Q: What does LDA give for CdMnSSe (R3m) (remark: not the ground state)?
A: The magnetic moment is 1.22 Bohr magnetons per atom.

Q: What does PET-MAD-S 1.6 (machine-learned potential) give for Li4ScNbN4 (No. 10) (under uniaxial strain of -1% in the [100] direction)?
A: The average volume per atom is 9.4 Å3/atom.